Q: What does r2SCAN give for Sr2CdZrS5 (Cmc21)?
A: The electron density of states mass is 1.3 m_e, the effective density of conduction states at 300 K is 3.9e+19 per cm³, the distance to the next conduction band is 0.11 eV, the hole mass is 1.0 m_e, the hole density of states mass is 1.1 m_e and the effective density of valence states at 300 K is 3e+19 per cm³.

Q: What does r2SCAN give for KAc₂(IO₆)(O₂) (P2/m, #10)?
A: The electron density of states mass is 0.86 m_e, the effective density of conduction states at 300 K is 2e+19 per cm³, the distance to the next conduction band is 2.16 eV, the hole mass is 3.5 m_e, the hole density of states mass is 3.8 m_e and the effective density of valence states at 300 K is 1.9e+20 per cm³.

Q: What does r2SCAN give for Cu₆Zn₃As₄S₁₂ (P1, #1)?
A: The electron density of states mass is 1.4 m_e, the effective density of conduction states at 300 K is 4.2e+19 per cm³, the distance to the next conduction band is 0.10 eV, the hole mass is 0.82 m_e, the hole density of states mass is 1.5 m_e and the effective density of valence states at 300 K is 4.5e+19 per cm³.

Q: What does r2SCAN give for Cs₂Pt(SeO₃)₂ (C2/m, #12)?
A: The electron density of states mass is 2.5 m_e, the effective density of conduction states at 300 K is 1e+20 per cm³, the distance to the next conduction band is 0.91 eV, the hole mass is 9.3 m_e, the hole density of states mass is 14 m_e and the effective density of valence states at 300 K is 1.4e+21 per cm³.

Q: What does r2SCAN+rVV10 give for K₂CoSe₂ (Ibam, #72)?
A: The electron density of states mass is 19 m_e, the effective density of conduction states at 300 K is 2e+21 per cm³, the distance to the next conduction band of its spin is 0.01 eV, the hole mass is 3.2 m_e, the hole density of states mass is 7.4 m_e and the effective density of valence states at 300 K is 5.1e+20 per cm³.

Q: What does r2SCAN give for Ca₂PaPuO₈ (Cmmm, #65)?
A: The electron density of states mass is 4.9 m_e, the effective density of conduction states at 300 K is 2.7e+20 per cm³, the distance to the next conduction band of its spin is 0.05 eV, the distance to the conduction bottom of the other spin is 0.10 eV, the hole mass is 1.8 m_e and the hole density of states mass is 3.6 m_e.

Task: estimate the r2SCAN result for BaZnPF (P4/nmm, #129).
Answer: electron density of states mass 0.40 m_e, effective density of conduction states at 300 K 6.5e+18 per cm³, distance to the next conduction band 1.12 eV, hole mass 0.62 m_e, hole density of states mass 3.2 m_e and effective density of valence states at 300 K 1.5e+20 per cm³

Task: estimate the r2SCAN+rVV10 result for CuRe₂(NH₃)₄O₈ (P1̄, #2).
Answer: electron density of states mass 5.7 m_e, effective density of conduction states at 300 K 3.4e+20 per cm³, distance to the next conduction band of its spin 0.57 eV, distance to the conduction bottom of the other spin 0.66 eV, hole mass 8.2 m_e and hole density of states mass 11 m_e

Task: estimate the r2SCAN+rVV10 result for Rb₂SrNpTe₄ (P2/m, #10).
Answer: electron density of states mass 6.9 m_e, effective density of conduction states at 300 K 4.6e+20 per cm³, distance to the next conduction band of its spin 0.00 eV, hole mass 1.1 m_e, hole density of states mass 1.9 m_e and effective density of valence states at 300 K 6.5e+19 per cm³

Task: estimate the r2SCAN result for Y₂HfO₅ (Cmcm, #63).
Answer: electron density of states mass 0.53 m_e, effective density of conduction states at 300 K 9.7e+18 per cm³, distance to the next conduction band 0.99 eV, hole mass 2.1 m_e, hole density of states mass 3.6 m_e and effective density of valence states at 300 K 1.7e+20 per cm³

Q: What does r2SCAN give for K₄SnO₃ (Pbca, #61)?
A: The electron density of states mass is 2.4 m_e, the effective density of conduction states at 300 K is 9.1e+19 per cm³, the distance to the next conduction band is 0.00 eV, the hole mass is 2.2 m_e, the hole density of states mass is 2.6 m_e and the effective density of valence states at 300 K is 1.1e+20 per cm³.

Q: What does r2SCAN+rVV10 give for Ba₃GdTiS₆ (R3̄c, #167)?
A: The electron density of states mass is 5.1 m_e, the effective density of conduction states at 300 K is 2.9e+20 per cm³, the distance to the next conduction band of its spin is 0.00 eV, the hole mass is 3.4 m_e, the hole density of states mass is 8.8 m_e and the effective density of valence states at 300 K is 6.6e+20 per cm³.

Task: estimate the r2SCAN result for RbCdBe₂F₈ (C2/m, #12).
Answer: electron density of states mass 18 m_e, effective density of conduction states at 300 K 1.9e+21 per cm³, hole mass 3.3 m_e, hole density of states mass 5.7 m_e, effective density of valence states at 300 K 3.4e+20 per cm³ and distance to the next valence band of its spin 0.04 eV

Q: What does r2SCAN+U give for Fe₁₅O₁₆ (P1, #1)?
A: The electron density of states mass is 4.6 m_e, the effective density of conduction states at 300 K is 2.5e+20 per cm³, the distance to the next conduction band of its spin is 0.02 eV, the distance to the conduction bottom of the other spin is 0.17 eV, the hole density of states mass is 13 m_e and the effective density of valence states at 300 K is 1.2e+21 per cm³.

Task: estimate the r2SCAN+rVV10 result for BaAg2SiTeSe3 (Cm).
Answer: electron density of states mass 0.19 m_e, effective density of conduction states at 300 K 2e+18 per cm³, distance to the next conduction band 1.76 eV, hole mass 0.41 m_e, hole density of states mass 0.42 m_e and effective density of valence states at 300 K 6.8e+18 per cm³

Q: What does r2SCAN+U give for Ag₄Mn₃O₈ (R32, #155)?
A: The electron density of states mass is 0.89 m_e, the effective density of conduction states at 300 K is 2.1e+19 per cm³, the distance to the next conduction band of its spin is 0.00 eV, the distance to the conduction bottom of the other spin is 0.79 eV, the hole mass is 3.8 m_e and the hole density of states mass is 2.6 m_e.